{"formula": "Ag-for-Ni substitution in amorphous Ni60Nb40", "case": "average over sites", "xc": "RPBE on r2SCAN geometries", "remark": "not checked against measurements; a learned potential made the glass; only 2 sites gave a value", "substitution energy (against bulk Ag and bulk Ni) [eV]": 1.58}
{"formula": "one Sb-for-Al substitution 2.9 Å deep in NiAl(100) with Al termination", "xc": "RPBE on rescaled rev-vdW-DF2 geometries", "remark": "the same calculation in rev-vdW-DF2 missed its lab check on pure metals; the clean slab may be magnetic", "substitution energy (Sb taken from gaseous SbH3 minus 3/2 H2, Al returned to solid Al) [eV]": 1.10}
{"formula": "Ir_Si in IrSi(011) (Si-terminated, top-plane site)", "case": "shortest axis b, longest axis c", "xc": "BEEF-vdW on rescaled rev-vdW-DF2 geometries", "remark": "the same calculation in rev-vdW-DF2 missed its lab check on pure metals", "substitution energy (Ir taken from solid Ir, Si returned to solid Si) [eV]": 2.43}
{"formula": "Sb-doped Mo(111) (one substitutional Sb in the topmost layer)", "xc": "BEEF-vdW on rescaled rev-vdW-DF2 geometries", "remark": "the same calculation in rev-vdW-DF2 missed its lab check on pure metals", "substitution energy (Sb taken from gaseous SbH3 minus 3/2 H2, Mo returned to solid Mo) [eV]": -3.52, "segregation energy (from the like site 5.2 Å deep, negative if this site is favored) [eV]": -3.29}
{"formula": "TiN(100) with one N at 4.3 Å depth replaced by Ga", "xc": "rev-vdW-DF2", "remark": "this method missed its lab check on pure metals", "substitution energy (Ga taken from gaseous GaH3 minus 3/2 H2, N returned to gaseous NH3 minus 3/2 H2) [eV]": 5.16}
{"formula": "Ni(111) (FM state) with Ir on one Ni site 2.0 Å deep", "xc": "RPBE on rescaled rev-vdW-DF2 geometries", "remark": "the same calculation in rev-vdW-DF2 missed its lab check on pure metals", "substitution energy (Ir taken from solid Ir, Ni returned to ferromagnetic solid Ni) [eV]": 0.10, "segregation energy (from the like site 4.0 Å deep, negative if this site is favored) [eV]": 0.05}
{"formula": "Sn-for-Mo substitution in amorphous MoN", "case": "average over sites", "xc": "PBEsol on r2SCAN geometries", "remark": "not checked against measurements; a learned potential made the glass", "substitution energy (against bulk Sn and bulk Mo) [eV]": 2.88}
{"formula": "Mo in place of one N atom 4.8 Å below the N-terminated ε-TaN(10-11) surface", "case": "Mo relaxes off the site", "xc": "rev-vdW-DF2", "remark": "this method missed its lab check on pure metals; metastable, as a structure with a displaced host atom lies over 1 eV lower", "substitution energy (Mo taken from solid Mo, N returned to gaseous NH3 minus 3/2 H2) [eV]": 8.99}
{"formula": "one magnesium atom incorporated on the titanium sublattice of TiSi at 0.4 Å below the Si/Ti-terminated (210) face", "case": "b shortest, a longest axis (b < c < a)", "xc": "r2SCAN+rVV10 on rescaled rev-vdW-DF2 geometries", "remark": "the same calculation in rev-vdW-DF2 missed its lab check on pure metals", "substitution energy (Mg taken from solid Mg, Ti returned to solid Ti) [eV]": 0.90, "segregation energy (from the like site 5.1 Å deep, negative if this site is favored) [eV]": -1.55}
{"formula": "Rh substituting for one Ti atom 1.0 Å beneath the Si-terminated (021) surface of C49-TiSi2", "case": "cell axes ordered a < c < b", "xc": "BEEF-vdW on rescaled rev-vdW-DF2 geometries", "remark": "the same calculation in rev-vdW-DF2 missed its lab check on pure metals; the real surface would probably be partly covered by its own adatoms", "substitution energy (Rh taken from solid Rh, Ti returned to solid Ti) [eV]": 0.30, "segregation energy (from the like site 4.5 Å deep, negative if this site is favored) [eV]": -1.38}
{"formula": "Nb substituting for one Si atom at a depth of 0.4 Å in Sc-terminated ScSi(010)", "case": "axis convention c < a < b", "xc": "RPBE on rescaled rev-vdW-DF2 geometries", "remark": "the same calculation in rev-vdW-DF2 missed its lab check on pure metals", "substitution energy (Nb taken from solid Nb, Si returned to solid Si) [eV]": 3.16, "segregation energy (from the like site 5.4 Å deep, negative if this site is favored) [eV]": -0.35}
{"formula": "Ag-for-W substitution in amorphous Ni55W45", "case": "average over sites", "xc": "RPBE on r2SCAN geometries", "remark": "not checked against measurements; a learned potential made the glass; only 1 site gave a value", "substitution energy (against bulk Ag and bulk W) [eV]": 1.45}
{"formula": "Ge-for-Ir substitution in amorphous Ir45Ta55", "case": "average over sites", "xc": "RPBE on r2SCAN geometries", "remark": "not checked against measurements; a learned potential made the glass; only 2 sites gave a value", "substitution energy (against bulk Ge and bulk Ir) [eV]": 0.81}
{"formula": "one Hf-for-Si substitution 0.4 Å deep in ZrSi2(021) with Si termination", "case": "axis convention c < a < b", "xc": "rev-vdW-DF2", "remark": "this method missed its lab check on pure metals", "substitution energy (Hf taken from solid Hf, Si returned to solid Si) [eV]": 1.58, "segregation energy (from the like site 5.3 Å deep, negative if this site is favored) [eV]": -0.64}
{"formula": "one Ir-for-Si substitution 1.9 Å deep in TaSi2(10-12) with Si termination", "xc": "BEEF-vdW on rescaled rev-vdW-DF2 geometries", "remark": "the same calculation in rev-vdW-DF2 missed its lab check on pure metals", "substitution energy (Ir taken from solid Ir, Si returned to solid Si) [eV]": 0.72, "segregation energy (from the like site 4.2 Å deep, negative if this site is favored) [eV]": -0.54}
{"formula": "Y-for-Ir substitution in amorphous Ir45Ta55", "case": "average over sites", "xc": "PBEsol on r2SCAN geometries", "remark": "not checked against measurements; a learned potential made the glass; only 2 sites gave a value", "substitution energy (against bulk Y and bulk Ir) [eV]": 2.21}
{"formula": "hydrogen substituted for one silicon atom 2.6 Å beneath the silicon-terminated (011) surface of RhSi with the MnP-type structure", "case": "shortest axis b, longest axis c", "xc": "BEEF-vdW on rescaled rev-vdW-DF2 geometries", "remark": "the same calculation in rev-vdW-DF2 missed its lab check on pure metals", "substitution energy (H taken from gaseous ½ H2, Si returned to solid Si) [eV]": 2.57, "segregation energy (from the like site 4.2 Å deep, negative if this site is favored) [eV]": 0.00}
{"formula": "Ir-substituted tetragonal MoSi2(112) (Si-terminated, one Si → Ir, site depth 4.4 Å)", "xc": "rev-vdW-DF2", "remark": "this method missed its lab check on pure metals", "substitution energy (Ir taken from solid Ir, Si returned to solid Si) [eV]": 2.62}
{"formula": "Ir in place of one Si atom in the top plane of the Si-terminated Mo3Si(110) surface", "xc": "rev-vdW-DF2", "remark": "this method missed its lab check on pure metals", "substitution energy (Ir taken from solid Ir, Si returned to solid Si) [eV]": 1.87, "segregation energy (from the like site 3.2 Å deep, negative if this site is favored) [eV]": 0.89}
{"formula": "substitutional S at the Ni site 3.3 Å below the Ni/Si-terminated NiSi(010) surface", "case": "shortest axis b, longest axis c", "xc": "BEEF-vdW on rescaled rev-vdW-DF2 geometries", "remark": "the same calculation in rev-vdW-DF2 missed its lab check on pure metals", "substitution energy (S taken from gaseous H2S minus H2, Ni returned to ferromagnetic solid Ni) [eV]": 3.13, "segregation energy (from the like site 5.0 Å deep, negative if this site is favored) [eV]": -0.21}
{"formula": "V atom occupying an Ti site in amorphous Ti38B25N37", "case": "average over sites", "xc": "PBEsol on r2SCAN geometries", "remark": "not checked against measurements; a learned potential made the glass", "substitution energy (against bulk V and bulk Ti) [eV]": 1.00}
{"formula": "P on Zr's site in amorphous Ni50Zr50", "case": "mean over sites", "xc": "PBEsol on r2SCAN geometries", "remark": "not checked against measurements; a learned potential made the glass; only 2 sites gave a value", "substitution energy (against bulk P and bulk Zr) [eV]": -1.28}
{"formula": "Ta on W's site in amorphous Ni55W45", "case": "mean over sites", "xc": "RPBE on r2SCAN geometries", "remark": "not checked against measurements; a learned potential made the glass; only 1 site gave a value", "substitution energy (against bulk Ta and bulk W) [eV]": -0.57}
{"formula": "Zr-for-Ta substitution in amorphous Ta40W35Si25", "case": "average over sites", "xc": "RPBE on r2SCAN geometries", "remark": "not checked against measurements; a learned potential made the glass; only 2 sites gave a value", "substitution energy (against bulk Zr and bulk Ta) [eV]": -0.01}